With HSE06, we obtain for a pristine Si-O bond near the interface of non-crystalline SiO2 on β-Ga2O3(-201) (1.7 Å into the amorphous SiO2 from interface 1, total charge 0, reaction: Si-O + a free H atom → Si• + H-O) (remark: one path at one site in one model; the bonds that change differ from those named; an end point may not be fully relaxed; the path dips below its start; the reactants have a lower arrangement; not checked against measurements) an EIS relative to neutral site + free H atom of 0.40 eV.
Calculations on an O vacancy close to an interface in the HfO2:Al/SiO2/Si(001) stack (0.8 Å into the amorphous SiO2 from interface 2, the first interface of SiO2 with HfO2, total charge 0, reaction: Si-Si + a free H atom → Si• + H-Si, or a bridge of H) with HSE06 (remark: one path at one site in one model; may include a change elsewhere in the stack; not checked against measurements) yield an EIS relative to neutral site + free H atom of 0.12 eV, a transition-state energy relative to the neutral site plus a free H atom of 0.17 eV and an EFS relative to neutral site + free H atom of -0.78 eV.